First-principles data

amorphous oxide with a metal composition of In:Ga:Zn = 1:4:1, Ga atom (neighbours O at 1.80, 1.82, 1.83 and 1.94 Å; nearest metal Ga at 3.13 Å; 2.49 Å from the defect) at interstitial H (charge +1; as a hydroxyl; nearest metals Ga at 2.5 Å, Zn at 2.5 Å, In at 3.0 Å, Ga at 3.4 Å and In at 3.4 Å) | LAK ΔSCF on r2SCAN geometries (remark: not checked against measurements; a learned potential made the glass; without the cell's charged background, about 0.2 eV higher per unit of positive charge) | core-level Ga 2p binding-energy shift (relative to its element's mean in the defect-free film) -0.11 eV